Computed values

We ran r2SCAN meta-GGA on strontium hafnium tantalum oxide (Sr2HfTaO6) [Fm-3m] and found that its mean Bader effective charge QB of Sr is 1.63 e, its mean Bader effective charge QB of Hf is 2.54 e, its mean Bader effective charge QB of Ta is 2.74 e and its mean Bader effective charge QB of O is -1.42 e.
We ran r2SCAN meta-GGA on KAu(IO3)4 [P1] and found that its mean Bader effective charge QB of K is 0.90 e, its mean Bader effective charge QB of Au is 1.29 e, its mean Bader effective charge QB of I is 2.68 e and its mean Bader effective charge QB of O is -1.08 e.
When K2TlC2O6 [C2/m] is calculated with r2SCAN meta-GGA, the mean Bader effective charge QB of K is 0.88 e, the mean Bader effective charge QB of Tl is 1.19 e, the mean Bader effective charge QB of C is 2.31 e and the mean Bader effective charge QB of O is -1.26 e.
When strontium silver silicide (Sr3Ag4Si4) [Immm] is calculated with r2SCAN meta-GGA, the mean Bader effective charge QB of Sr is 1.41 e, the mean Bader effective charge QB of Ag is -0.55 e and the mean Bader effective charge QB of Si is -0.51 e.
When Cs3H2I [P-3m1] is calculated with r2SCAN+rVV10, the mean Bader effective charge QB of Cs is 0.78 e, the mean Bader effective charge QB of H is -0.77 e and the mean Bader effective charge QB of I is -0.80 e.
We ran r2SCAN meta-GGA on cobalt tin sulfide (CoSnS) [P21/c] and found that its mean Bader effective charge QB of Co is 0.10 e, its mean Bader effective charge QB of Sn is 0.66 e and its mean Bader effective charge QB of S is -0.76 e.
We ran r2SCAN+rVV10 on C14H10O2 [P-1] and found that its mean Bader effective charge QB of C is 0.12 e, its mean Bader effective charge QB of H is 0.06 e and its mean Bader effective charge QB of O is -1.17 e.
When TlCuSn2S4 [Cmcm] is calculated with r2SCAN meta-GGA, the mean Bader effective charge QB of Tl is 0.65 e, the mean Bader effective charge QB of Cu is 0.54 e, the mean Bader effective charge QB of Sn is 1.33 e and the mean Bader effective charge QB of S is -0.96 e.
When FeV2Se5 [Cmcm] is calculated with r2SCAN+rVV10, the mean Bader effective charge QB of Fe is 0.73 e, the mean Bader effective charge QB of V is 1.36 e and the mean Bader effective charge QB of Se is -0.69 e.
We ran r2SCAN+rVV10 on InSbS [Cm] and found that its mean Bader effective charge QB of In is 1.00 e, its mean Bader effective charge QB of Sb is -0.03 e and its mean Bader effective charge QB of S is -0.97 e.
We ran r2SCAN+rVV10 on palladium iridium selenide (Pd2IrSe6) [C2/m] and found that its mean Bader effective charge QB of Pd is 0.28 e, its mean Bader effective charge QB of Ir is 0.25 e and its mean Bader effective charge QB of Se is -0.13 e.
We ran r2SCAN meta-GGA on Na2Ge2S5 [Cmcm] and found that its mean Bader effective charge QB of Na is 0.88 e, its mean Bader effective charge QB of Ge is 1.42 e and its mean Bader effective charge QB of S is -0.92 e.
We ran r2SCAN+rVV10 on C12H12BF2N3O [P-1] and found that its mean Bader effective charge QB of C is 0.33 e, its mean Bader effective charge QB of H is 0.07 e, its mean Bader effective charge QB of B is 2.45 e, its mean Bader effective charge QB of O is -1.36 e, its mean Bader effective charge QB of N is -1.37 e and its mean Bader effective charge QB of F is -0.86 e.
We ran r2SCAN meta-GGA on La2Mg12Ag7 intermetallic [P-6] and found that its mean Bader effective charge QB of La is 1.44 e, its mean Bader effective charge QB of Mg is 1.37 e and its mean Bader effective charge QB of Ag is -2.76 e.
We ran r2SCAN meta-GGA on SrCo2Ga2 intermetallic [Fddd] and found that its mean Bader effective charge QB of Sr is 1.38 e, its mean Bader effective charge QB of Co is -0.45 e and its mean Bader effective charge QB of Ga is -0.24 e.
When Sr2Ca6Ru intermetallic [Fm-3m] is calculated with r2SCAN meta-GGA, the mean Bader effective charge QB of Sr is 0.57 e, the mean Bader effective charge QB of Ca is 0.53 e and the mean Bader effective charge QB of Ru is -4.30 e.